Calculated properties

Crystal & Space group & System & Functional & Remark & Result \\
\hline
alpha-quartz SiO₂ & P3₂21, No. 154 & As_Si–F_O center, charge +1, spin 1/2, about C1 symmetry, nucleus: O with 1 Si at 1.66 Å and 1 As at 1.72 Å, 1.72 Å from the atom with the most spin & HSE06 & this charge is never the stable one & ¹⁷O isotropic hyperfine coupling constant -21.4 MHz; anisotropic part b of the ¹⁷O hyperfine interaction (A∥ = a_iso + 2b) -26.1 MHz; oxygen-17 quadrupole coupling constant (QCC) -7.70 MHz; η_EFG 0.50; Voronoi spin population of the atom 0.137 electrons; s contribution to the site's PAW-sphere spin magnetisation 0.004 electrons \\
monoclinic HfO₂ & P2₁/c, No. 14 & point defect Nᵢ, charge +2, spin 1/2, about C1 symmetry, nucleus: O with 4 Hf at 2.08 to 2.26 Å, 2.42 Å from the atom with the most spin & DD-PBE0 on HSE06 geometries & - & ¹⁷O isotropic hyperfine coupling constant -12.6 MHz; anisotropic part b of the ¹⁷O hyperfine interaction (A∥ = a_iso + 2b) -3.58 MHz; oxygen-17 quadrupole coupling constant (QCC) -1.16 MHz; Voronoi spin population of the atom 0.020 electrons \\